{"formula": "Ni2NbBO6", "sg": "Pnma", "xc": "r²SCAN+U", "quadrupole coupling size (Nb) [MHz]": 74.2, "highest NQR line (Nb) [MHz]": 11.8, "field gradient Vzz (B) [×10²¹ V/m²]": -0.63, "field gradient's asymmetry (B)": 0.96, "quadrupole coupling size (B) [MHz]": 0.616, "highest NQR line (B) [MHz]": 0.352}
{"formula": "FNiSb", "sg": "Pmn2_1", "xc": "r2SCAN", "quadrupole coupling size (Sb) [MHz]": 433, "highest NQR line (Sb) [MHz]": 126, "field gradient Vzz (F) [×10²¹ V/m²]": -9.09, "field gradient's asymmetry (F)": 0.32}
{"formula": "CaPdZn2", "sg": "Pnma", "xc": "r2SCAN", "quadrupole coupling size (Pd) [MHz]": 171, "highest NQR line (Pd) [MHz]": 50.6, "field gradient Vzz (Zn) [×10²¹ V/m²]": 7.31, "field gradient's asymmetry (Zn)": 0.57, "quadrupole coupling size (Zn) [MHz]": 21.6, "highest NQR line (Zn) [MHz]": 6.12}
{"formula": "BiC2PbSc4", "sg": "P-6m2", "xc": "r2SCAN", "quadrupole coupling size (Bi) [MHz]": 813, "highest NQR line (Bi) [MHz]": 135}
{"formula": "BiCoSe2", "sg": "R-3m", "xc": "r2SCAN", "quadrupole coupling size (Co) [MHz]": 36.9, "highest NQR line (Co) [MHz]": 7.91, "field gradient Vzz (Se) [×10²¹ V/m²]": 8.84, "field gradient's asymmetry (Se)": 0.00}
{"formula": "Sc2MnInC", "sg": "P4/mmm", "xc": "r2SCAN", "quadrupole coupling size (Mn) [MHz]": 91.0, "highest NQR line (Mn) [MHz]": 27.3, "field gradient Vzz (In) [×10²¹ V/m²]": -6.82, "field gradient's asymmetry (In)": 0.00, "quadrupole coupling size (In) [MHz]": 127, "highest NQR line (In) [MHz]": 21.2}
{"formula": "NH4CuPO4·H2O", "sg": "Pmn2_1", "xc": "r²SCAN+U+rVV10", "quadrupole coupling size (Cu) [MHz]": 147, "highest NQR line (Cu) [MHz]": 73.5, "field gradient Vzz (P) [×10²¹ V/m²]": -0.68, "field gradient's asymmetry (P)": 0.01}
{"formula": "Ge2MgTh", "sg": "I4/mmm", "xc": "r2SCAN", "quadrupole coupling size (Mg) [MHz]": 1.03, "highest NQR line (Mg) [MHz]": 0.308}
{"formula": "Ga10La2Ni", "sg": "I4/mmm", "xc": "r2SCAN", "quadrupole coupling size (Ni) [MHz]": 6.12, "highest NQR line (Ni) [MHz]": 3.06}
{"formula": "BaAl2H8", "sg": "R-3m", "xc": "r2SCAN", "quadrupole coupling size (Al) [MHz]": 2.17, "highest NQR line (Al) [MHz]": 0.652}
{"formula": "ClGaO3Sr2", "sg": "P4/nmm", "xc": "r2SCAN", "quadrupole coupling size (Cl) [MHz]": 0.552, "highest NQR line (Cl) [MHz]": 0.276}
{"formula": "AlBr5Cs2Hg", "sg": "I4mm", "xc": "r²SCAN+rVV10", "quadrupole coupling size (Al) [MHz]": 3.39, "highest NQR line (Al) [MHz]": 1.02}
{"formula": "CsSe3UZn", "sg": "Cmcm", "xc": "r²SCAN+rVV10", "quadrupole coupling size (Zn) [MHz]": 12.0, "highest NQR line (Zn) [MHz]": 3.57}
{"formula": "AlHfZr6", "sg": "P4/mmm", "xc": "r2SCAN", "quadrupole coupling size (Al) [MHz]": 2.96, "highest NQR line (Al) [MHz]": 0.887}
{"formula": "GaScZn", "sg": "P6_3mc", "xc": "r2SCAN", "quadrupole coupling size (Zn) [MHz]": 8.67, "highest NQR line (Zn) [MHz]": 2.60, "field gradient Vzz (Ga) [×10²¹ V/m²]": 4.25, "field gradient's asymmetry (Ga)": 0.00, "quadrupole coupling size (Ga) [MHz]": 17.6, "highest NQR line (Ga) [MHz]": 8.78}
{"formula": "Ba2NpO6Sr", "sg": "P2_1/c", "xc": "r²SCAN+U", "quadrupole coupling size (Sr) [MHz]": 11.7, "highest NQR line (Sr) [MHz]": 1.93}